First-principles data

Within GGA-PBEsol, NbVO5 [Cm] ((001)-plane biaxial strain: -3.6%) is found to have a theoretical bandgap of 1.73 eV. Within PBE+D3(BJ), Sn2SSe3 [P2/m] (+1.2% biaxial strain in the (001) plane) is found to have a first-shell Se bond distance (max.) of 2.734 Å and a strain component in the direction normal to (001) of -1.387 %. half-Heusler TiPtSn [F-43m] was studied in GW (G0W0 from PBE), where its theoretical Eg^dir equals 1.874 eV. cadmium germanium phosphide [R3m] ((0001) plane strained biaxially by +3%, remaining dimensions unchanged) was studied in LDA, where its theoretical bandgap equals 0.00 eV. As measured, unstrained CdGeP2 (chalcopyrite, I-42d) has a band gap of 1.8 eV (298 K).